Q: What does PBEsol give for germanium incorporated on the aluminum sublattice in AlZnMg$_{6}$ (space group No. 187) (1 in every 6 substituted)?
A: The ΔE$_{sub}$ is -0.42 eV.

Q: What does r2SCAN give for a (10-10) film of Fe$_{4}$MoTa (approximately 8 Å thick) (remark: doubtful)?
A: The D(E) averaged from about 0.2 eV below to about 0.2 eV above E$_{F}$ is 1.014 states/eV per atom, the spin polarization near the Fermi level is -7.52 % and the largest local magnetic moment (spin contribution) is 2.810 μ_B.

Q: What does AM05 give for tungsten incorporated on the indium sublattice in InN (space group No. 216) (1 in every 27 substituted) (remark: doubtful)?
A: The net spin magnetisation per cell is 0.276 μ_B and the largest local magnetic moment (spin contribution) is 0.084 μ_B.

Q: What does PET-MAD-S 1.6 (machine-learned potential) give for BiSc$_{2}$Y$_{2}$Te$_{3}$ (space group No. 65)?
A: The formation energy from the elements is -1.31 eV/atom.

Q: What does HISS give for phosphorus incorporated on the oxygen sublattice in TaLaBa$_{2}$O$_{6}$ (space group No. 148) (1 in every 18 substituted)?
A: The calculated ε(lowest unoccupied) − ε(highest occupied) is 1.199 eV, the net spin magnetisation per cell is 1 μ_B and the largest local magnetic moment (spin contribution) is 0.550 μ_B.

Q: What does SCAN+rVV10 give for Cr$_{16}$V$_{5}$Ti$_{3}$ (space group No. 215) (remark: doubtful: it includes the strain energy of another functional's geometry)?
A: The energy of mixing ΔE$_{mix}$ (reference states: TiCr$_{2}$ and VCr$_{2}$, both in space group Fd$\bar{3}$m) is -11.16 meV/atom.

Task: estimate the LDA result for a neutral selenium-on-sulfur antisite in a sheet of ZnPSeS$_{2}$ (30-site supercell, all Δμ = 0 relative to the elemental phases) (remark: doubtful: it includes the strain energy of another functional's geometry).
Answer: E$_{form}$ 0.38 eV

Q: What does r2SCAN give for calcium incorporated on the magnesium sublattice (site 2 of 2) in ScMg$_{4}$Se$_{5}$ (space group No. 139) (1 in every 20 substituted)?
A: The lattice parameter a is 3.869 Å, the c lattice constant is 27.69 Å, the mean dopant–neighbour distance over the 6 closest atoms is 2.861 Å and the relative change in mean atomic volume is 0.804 %.